amorphous InGaZnO4, reaction Ga-O + H2O → Ga-OH + H-O of one molecule with one Ga-O bond, at one 1.91 Å bond picked for a low transition state, with the attacked Ga bonded to 5 O, and the leaving O to 2 Ga and 1 In at angles of 104° and 105° to the bond | r²SCAN+rVV10 (remark: barely checked against measurements; a learned potential made the glass; other bonds change too; probably about 0.2 eV too low, to judge by coupled cluster on molecules; the search is unsure in glasses with a metal; includes the molecule's move from another atom, where it may react more easily; a higher saddle may lie on the way) | activation barrier ΔE‡ referenced to the molecule's most stable precursor state at the bond 0.87 eV
(101)-oriented alpha-cristobalite SiO$_2$ with 4.9 Q3 Si-OH surface sites per nm², band of the O-H stretch of hydrogen-bonded OH bonded to Mo (one mode per cell) at the reacting site after the step O-MoOCl3* + H2O → O-MoOCl2(OH)* + HCl (earlier: MoOCl4 binds at O-H and loses Cl as HCl), computational cell 1.6 nm² in area | r²SCAN+rVV10 (remark: such values missed their lab check in r2SCAN+rVV10; the product may have lower forms; rough for a hydrogen-bonded group) | anharmonicity-corrected wavenumber (Morse model) 2828 cm^-1
1,5-cyclooctadiene* → cyclo[CCH$_2$CH$_2$CHCHCH$_2$CH$_2$CH]* + H* over Ir(100), cod: 1,5-cyclooctadiene | harmonic transition-state theory on RPBE//rev-vdW-DF2 | base-10 logarithm of the forward reaction rate constant in s⁻¹ at 200 °C 8.5 | base-10 logarithm of the forward reaction rate constant in s⁻¹ at 300 °C 9.4 | base-10 logarithm of the forward reaction rate constant in s⁻¹ at 400 °C 10.0 | log10 of the reverse rate coefficient in s⁻¹ per surface site at 300 °C, for unit coverages of the reacting species 7.6 | log10 of the reaction probability per gas-surface collision at 300 °C -2.3
Ta(NH2)Cp(CO)2 adsorbed on N-terminated ε-TaN(10-11) | rev-vdW-DF2 | net adsorbate charge (Bader partitioning of the electron density) -1.56 e | ΔΦ upon adsorption (1 adsorbate per 1.96 nm²) -0.37 eV | highest adsorbate normal-mode frequency (harmonic approximation) 3402 cm^-1
vapor-phase reaction of the amidinate Rh(Me-amd)(CO)$_2$ with HBr yielding RhH(Me-amd)Br(CO)$_2$, Me-amd: N,N'-dimethylacetamidinate | PBE0-D3(BJ)//ωB97X-D3(BJ) (remark: the same calculation in ωB97M-V missed its lab check on transition metals' reaction enthalpies; the path may end in a higher isomer of the product) | enthalpy change of the reaction at 298 K -42.4 kJ mol⁻¹
reactant complex of the gas-phase protolysis Pt(CH3)2(cod) + H2O2 → Pt(CH3)(OOH)(cod) + CH4, singlet; cod: 1,5-cyclooctadiene | ωB97X-D3(BJ) | length of the Pt–C bond that is cleaved in the reaction 2.06 Å | Pt-C Mayer bond order (bond broken by the reaction) 0.97 | length of the H–O bond that is cleaved in the reaction 0.98 Å | H-O Mayer bond order (bond broken by the reaction) 0.85 | platinum–oxygen distance for the bond that the reaction forms 3.33 Å | Pt–O Mayer BO (bond made in the reaction) 0.08
RuH(PF$_3$)* on Al/Ru-terminated RuAl(110) | optB88-vdW//rev-vdW-DF2 (remark: the same calculation in rev-vdW-DF2 missed its lab check; a ligand is bound by another atom than usual) | energy of formation from Ru(s), HF(g), PH$_3$(g) and H$_2$(g) -2.44 eV
interstitial O in a non-crystalline In-Ga-Zn mixed oxide (In:Ga:Zn = 2:1:1 by moles of metal), site hosting a peroxide anion at net defect charge 0, cation–O distances 2.05 Å (Ga), 2.49 and 2.60 Å (both In) for one atom, 2.15 and 2.21 Å (both In) for the other | HSE (remark: a learned potential made the glass; not checked against measurements, and a related check on crystals missed; a single hole may be bound too weakly; one site in one model; includes a lasting rearrangement of the glass; a lower form of another sort isn't counted) | (0/-1) thermodynamic transition level below the conduction band edge 0.01 eV | (0/-1) thermodynamic transition level above the valence band edge 2.30 eV
aluminium arsenide (space group F$\bar{4}$3m, No. 216), compressed along the [110] axis, cell otherwise free to relax | r²SCAN | lowest phonon frequency at 12% compressive strain (small-supercell wavevectors, translational modes excluded, negative if imaginary) 1.74 THz
hydroxylated monoclinic ZrO2(-111), with 4.5 bridging OH per nm², reaction O-H* + (O)2Zr(NEtMe)2* → (O)3Zr(NEtMe)* + HNEtMe (later ligand exchange; following O-H* + Zr(NEtMe)4 → O-Zr(NEtMe)3* + HNEtMe and then O-H* + O-Zr(NEtMe)3* → (O)2Zr(NEtMe)2* + HNEtMe; the grafted Zr is bonded to four O of the surface), 1.33 nm² cell | transition-state theory on rev-vdW-DF2//r²SCAN+rVV10 (remark: r2SCAN+rVV10 missed its lab check on barriers; may be largely strain; the products lie above the transition state) | log10(k/s⁻¹) for barrier crossing from an intermediate at 100 °C 5.2 | log10(k/s⁻¹) for barrier crossing from an intermediate at 200 °C 6.7 | log10(k/s⁻¹) for barrier crossing from an intermediate at 300 °C 7.7 | log10(k/s⁻¹) for barrier crossing from an intermediate at 400 °C 8.4
reaction CpH* → (Cp)* + H* on Ni-terminated δ-Ni2Si(100) (axes b < a < c) precovered with 15.3 Si per nm², slab area 1.05 × 10⁻¹⁴ cm² per cell | optB88-vdW//rev-vdW-DF2 (remark: the same calculation in rev-vdW-DF2 missed its lab check on clean surfaces' barriers; the surface itself rearranges) | E$_a$ of the reverse step, with the products adsorbed apart as the reference 1.26 eV
Co at the Ir(111)/α-Al$_2$O$_3$(0001) coincidence interface with Al-terminated α-Al$_2$O$_3$, most stable solute position, Γ = 1/0.77 atoms/nm², 3:1 interface supercell, twisted by 30°, Al$_2$O$_3$ lattice strained -1.1% and -1.1% | r²SCAN (remark: an idealized interface, with no sites tried inside the Al2O3) | r$_{min}$(Co–Ir) measured from the solute 2.65 Å | net Bader charge of the Co solute 0.67 e | Hirshfeld magnetic moment of the Co solute 2.07 μB | cobalt solute atomic volume from Voronoi analysis 13.6 Å3
product complex of the vapor-phase ligand redistribution MoF$_5$ + SiH(CH$_3$)$_3$ → MoHF$_4$ + SiF(CH$_3$)$_3$, doublet state | PW6B95-D3(BJ)//ωB97X-D3(BJ) (remark: not checked against measurements) | enthalpy minus the summed enthalpies of the isolated reactants, all at 298 K -98.1 kJ mol⁻¹
amorphous In-Zn oxide (In:Zn = 1:5), O atom (bonded to 2 In and 2 Zn at 1.98 to 2.40 Å), defect-free, quenched sample 6 | HSE06 on r²SCAN geometries (remark: such values missed their lab check; a learned potential made the glass) | ¹⁷O QCC (C_Q) 2.92 MHz
the aqueous conversion of [WCl2(OH)2(H2O)2] (octahedral, triplet) to [WOCl2(H2O)3] (octahedral, singlet), balanced by liquid water | LC-ωPBE-D3(BJ)/SMD//B3LYP-D4 with no outer waters (remark: not checked against measurements) | standard Gibbs free energy change at 25 °C 42.0 kJ mol⁻¹
bare Mo(110) surface, band of the symmetric Mo-C stretch of CH bonded to two C and two Mo (mixed with the skeletal bend at CH bonded to two C and two Mo; Mo-C stretch of CH bonded to two C and Mo; one mode per cell) at the reacting site before the step C5H5* + H* → CpH (earlier: CpH dissociates at a bond to H), computational cell 1.1 nm² in area | GGA-PBEsol (remark: such values missed their lab check in r2SCAN+rVV10) | band position (harmonic approximation) 372 cm^-1
H$_3$PO$_4$-aided aqueous reaction of water with the SiCN model cluster SiF$_3$-NHSi(CH$_3$)$_3$ that breaks the Si–N bond, 1 M etchant, 3 more waters treated explicitly, associative channel | LC-ωPBE-D3(BJ)/SMD//B3LYP-D4 (remark: this method missed its lab check) | ΔG(separated reactants → reactant complex) at 25 °C 24.7 kJ mol⁻¹ | ΔG‡(TS1) vs. separated reactants (Si–O formation, 25 °C) 35.5 kJ mol⁻¹ | G$_{rel}$ of the 1st intermediate (adduct, T = 25 °C, referenced to separated reactants) 20.3 kJ mol⁻¹ | ΔG of TS2 vs. separated reactants (H transfer, 25 °C) 20.0 kJ mol⁻¹ | Gibbs energy ΔG of the 2nd intermediate (addition complex) relative to the infinitely separated reactants at 25 °C -25.3 kJ mol⁻¹ | ΔG(TS3, Si–O formation) vs. separated reactants at 25 °C -3.7 kJ mol⁻¹
ruthenium monosilicide (space group Pm$\bar{3}$m, No. 221), In dissolved, rich limits from the elemental reference phases or the onset of spontaneous vacancy formation, neglecting secondary compound phases | RPBE on r²SCAN geometries (remark: the same calculation in r2SCAN missed its lab check; may not be converged with the cell's size; this route is in doubt) | equilibrium activation energy Q for diffusion via Ru vacancies in the Ru-rich limit, measured from its lowest-energy site 6.67 eV | equilibrium E$_a$ for Ru-vacancy-assisted diffusion from the ground-state site, Si-rich 5.26 eV
gold dialuminide (space group Fm$\bar{3}$m, No. 225), Br bound to the Al vacancy, Br coordinated by 4 Au and 6 Al, vacancy formation energy included, Br referenced to Br$_2$ gas and removed Al to elemental Al | RPBE on rescaled r²SCAN geometries (remark: not checked against measurements) | solution energy without ZPE correction 2.40 eV | solution energy with zero-point vibrational energy (ZPVE) evaluated at the r2SCAN level 2.41 eV
the gas-phase ion-pair formation e⁻ + C6F6 → C6F5⁺ + F⁻ + e⁻, parent molecule: hexafluorobenzene | CCSD(T)//ωB97X-D3(BJ) (remark: not checked against measurements; a ground state's spin is unsure) | thermochemical onset at 0 K 11.68 eV
transfer of the cyclo-CCHCHCHCHCH ligand from the Ru adatom of Ru(cyclo-CCHCHCHCHCH)* to the Ru(0001) surface | harmonic transition-state theory on optB88-vdW//rev-vdW-DF2 (remark: the same calculation in rev-vdW-DF2 missed its lab check on barriers; an adsorbate's ring lies on the surface, and has nearly left its metal) | base-10 logarithm of the forward reaction rate constant in s⁻¹ at 200 °C 9.3 | base-10 logarithm of the forward reaction rate constant in s⁻¹ at 300 °C 10.0 | base-10 logarithm of the forward reaction rate constant in s⁻¹ at 400 °C 10.4
Cl on N's site beside Cl on N's site in free-standing monolayer h-BN | HSE | equilibrium charge state at midgap 0.00 e | highest stable charge state 0.00 e | lowest thermodynamically stable charge state -1 e
β-Si3N4(0001) with 6.0 NH2 and 6.0 NH per nm², band of the scissor of NH2 bonded to Si (mixed with the scissor of NH2 bonded to Hf; the lower in wavenumber of 2 such; one mode per cell) at the reacting site before the step N-HfCl(NH2)2* + NH3 → N-Hf(NH2)3* + HCl (earlier: HfCl4 binds at N-H and loses Cl as HCl, then NH3 replaces the grafted group's Cl with NH2, releasing HCl (twice)), 1.5 nm² cell | r²SCAN+rVV10 (remark: such values missed their lab check in r2SCAN+rVV10) | band position (harmonic approximation) 1530 cm^-1 | harmonic vibrational frequency upon H-to-D isotopic substitution 1142 cm^-1
diamond (carbon), $\mathrm{Au_{C}}$ defect, spin-1/2 center with charge -2, near-Cs symmetry | r²SCAN on HSE06 geometries | total gold spin population 0.24 electrons | total carbon spin population 0.76 electrons
amorphous InGaZnO_x (In/Ga/Zn molar ratio 1/2/1), Zn atom (with a share of the trapped electrons; neighbours O at 1.92, 2.07 and 2.34 Å; nearest metal In at 2.53 Å; 4.04 Å from the defect) at interstitial H (charge -1; as a hydroxyl; nearest metals Zn at 2.3 Å, Zn at 2.4 Å, Ga at 2.6 Å, Zn at 2.8 Å and Ga at 3.1 Å) | HSE06 ΔSCF on r²SCAN geometries (remark: not checked against measurements; a learned potential made the glass; metals trap two of the electrons, and in HSE06 such forms are almost never as stable as charge +1; without the cell's charged background, about 0.2 eV higher per unit of positive charge) | Zn 2p core-level binding energy shift relative to the Zn average in the defect-free film 0.15 eV
hafnium(IV) oxide (space group Pca2$_1$, No. 29), $\mathrm{Y_{Hf}}$-$\mathrm{La_{Hf}}$ associate, charge -1, spin 1/2, about C1 symmetry, nucleus: Hf with 7 O at 2.03 to 2.27 Å, 2.06 Å from the atom with the most spin | PBEsol on HSE06 geometries (remark: this charge is never the stable one; the electron may be partly the host's own; the isotropic part lacks core polarization) | ¹⁷⁷Hf isotropic hyperfine parameter a$_{iso}$ -17.9 MHz | ¹⁷⁷Hf anisotropic hyperfine parameter b (A∥ = a + 2b) -0.56 MHz
amorphous gallium zinc oxide with an atomic Ga:Zn ratio of 5:1, Ga atom (with a share of the trapped electrons; neighbours O at 1.84, 1.91 and 1.97 Å; nearest metal Ga at 2.48 Å; 2.69 Å from the defect) at interstitial H (charge -1; as a hydroxyl; nearest metals Ga at 2.4 Å, Ga at 2.5 Å, Ga at 2.5 Å, Ga at 2.7 Å and Ga at 2.9 Å) | r²SCAN (remark: not checked against measurements; a learned potential made the glass; metals trap two of the electrons; includes a lasting rearrangement of the glass; without the cell's charged background, about 0.2 eV higher per unit of positive charge; with the core hole its sign may differ) | initial-state chemical shift of the Ga 1s binding energy from its mean in the defect-free film 0.10 eV | initial-state contribution to the Ga 1s binding energy shift, referenced to the same atom with no defect present 0.34 eV
amorphous InGaZnO_x (In/Ga/Zn molar ratio 5/1/6), O atom (neighbours Ga at 1.89 Å (which has 4 O), In at 2.16 Å (4 O), In at 2.30 Å (5 O), In at 2.39 Å (5 O); 2.77 Å from the defect) at interstitial H (charge -1; as H on metal; nearest metals Zn at 1.6 Å, In at 2.0 Å, In at 3.3 Å, In at 3.3 Å and Zn at 3.4 Å) | r²SCAN (remark: not checked against measurements; a learned potential made the glass; usually not the lowest form at this charge; without the cell's charged background, about 0.2 eV higher per unit of positive charge; with the core hole its sign may differ) | initial-state chemical shift of the O 1s binding energy from its mean in the defect-free film 0.20 eV | initial-state contribution to the O 1s binding energy shift, referenced to the same atom with no defect present 0.66 eV
amorphous Nb$_2$O$_5$ network, one triplet O2 molecule, most stable site in a single supercell, center 2.68 Å from the nearest unperturbed host atom, shortest guest–host distance d(O–O) = 2.68 Å | r²SCAN on r²SCAN+rVV10 geometries (remark: not checked against measurements; a learned potential made the glass; the search can miss sites where the gas takes an electron or reacts) | solution energy E$_{sol}$ (gas-phase reference, negative = bound) 0.19 eV
hafnium zirconate (space group P2$_1$, No. 4), $\mathrm{Ce_{Zr}}$ defect, chemically ordered alloy | DD-RSH-CAM (remark: the carriers may be the host's own; a charge may not be stable; a further charge may be stable; not checked against measurements) | lowest stable defect charge state -2 e
amorphous indium gallium oxide with an atomic In:Ga ratio of 1:2, O atom (bonded to 3 Ga; 2.46 Å from the defect) at an O vacancy (charge +2; the missing O was bonded to 3 Ga; nearest metals Ga at 1.9 Å, Ga at 2.2 Å, Ga at 2.6 Å, In at 2.8 Å and Ga at 3.1 Å) | LAK on r²SCAN geometries (remark: such values missed their lab check; a learned potential made the glass; includes a lasting rearrangement of the glass) | ¹⁷O QCC (C_Q) 5.93 MHz
amorphous indium gallium oxide with an atomic In:Ga ratio of 2:1, Ga atom (bonded to 4 O at 1.81 to 1.83 Å), no defects, quench #3 | r²SCAN (remark: such values missed their lab check; a learned potential made the glass) | C_Q(⁷¹Ga) 17.8 MHz | quadrupolar asymmetry 0.72